rutile tin dioxide, N replacing O (NO), charge +1, spin 1, about Cs symmetry, nucleus: Sn with 5 O at 2.00 to 2.07 Å and 1 N at 2.16 Å, 2.16 Å from the atom with the most spin by HSE06 hybrid DFT (remark: this charge is never the stable one; the isotropic part lacks core polarization) -> a_iso(¹¹⁹Sn) 198 MHz, ¹¹⁹Sn dipolar hyperfine coupling T (A∥ = a_iso + 2T) 1.78 MHz
monoclinic IGZO in P2/m, Sn–O complex (Sn_Ga–O_i), Ga and Zn ordered in rows, charge 0, spin 1/2, about C1 symmetry, nucleus: Sn with 6 O at 2.00 to 2.21 Å, part of the defect, 3.9 Å from the atom with the most spin by PBEsol on HSE06 geometries (remark: this charge is never the stable one; the isotropic part lacks core polarization) -> a_iso(¹¹⁹Sn) 88.9 MHz, ¹¹⁹Sn dipolar hyperfine coupling T (A∥ = a_iso + 2T) -5.31 MHz
α-quartz silica in P3221, Sn–O complex (Sn_Si–O_i), charge +1, spin 1/2, about C1 symmetry, nucleus: Sn with 5 O at 1.88 to 2.24 Å, part of the defect, 2.2 Å from the atom with the most spin by HSE06 hybrid DFT (remark: the isotropic part lacks core polarization) -> a_iso(¹¹⁹Sn) 54.7 MHz, ¹¹⁹Sn dipolar hyperfine coupling T (A∥ = a_iso + 2T) 2.52 MHz